{"formula": "Hf2Mo2C3", "sg": "I4/mmm", "xc": "r²SCAN+SOC", "formation energy [eV per atom]": -0.57}